crystal; space group; system; method; result
YCoGa2; Cmcm; compare: mixture; GGA-PBEsol; "PBEsol equilibrium volume 16.69 Å3/atom; formation energy calculated with the PBEsol functional -0.581 eV per atom"
monoclinic tellurium dioxide; P21/c; -; a calculation of effective masses (r²SCAN on HSE06's structure, without spin-orbit coupling); "smallest principal effective mass of holes 0.80 m_e; hole effective mass in the heaviest direction 3.06 m_e; vertical energy spacing from the valence band edge to the next band below 0.29 eV; closest approach in energy of the next band to the lowest conduction band in the vicinity of the CBM 0.54 eV; minimum splitting between the top two valence bands near the VBM 0.17 eV"